{"compound": "As4 Cd1 Rb2 Zn4", "space_group": "Cmcm", "method": "DFT-r2SCAN", "volume per atom [Å³ per atom]": 23.1}